First-principles data

We ran HSE on As4N6O (Pnnm) (on the lattice of P4N6O) and found that its calculated smallest direct gap is 3.944 eV and its directional harmonic mean hole mass ⟨1/m_h*⟩⁻¹ is 1.844 m0.
When double perovskite La2MgGeO6 ((0001) biaxial strain, ε = -1%) is calculated with GGA-PBEsol, the calculated smallest direct gap is 4.574 eV.
We ran HSE on Zn5Hg3S6Se2 (P3m1) and found that its calculated smallest direct gap is 0.730 eV.
When alpha-diantimony tritelluride (+1.12% [1-100]/[0001] shear strain) is calculated with HSE06+D3, the calculated smallest direct gap is 0.372 eV, the E_strained − E_unstrained is 0.264 meV/atom and the τ is 0.230 GPa.
When AgInGeSe4 (I-4) is calculated with MS2, the calculated smallest direct gap is 1.339 eV.
We ran PBE0@PBE on W2S2SeTe (P3m1) (-3% equibiaxial strain in (0001), other strain components zero) and found that its calculated smallest direct gap is 2.527 eV.
We ran GW (G0W0 from r2SCAN) on 4H-carborundum (+4.5% [1-100]/[11-20] shear strain) and found that its calculated smallest direct gap is 4.333 eV. Measurements on unstrained SiC (cubic, F-43m) find a smallest direct gap of 6.0 eV (300 K).
When AlAgGeO4 (I-4) (+2.4% equibiaxial strain in (001), other strain components zero) is calculated with HSE, the calculated smallest direct gap is 2.572 eV.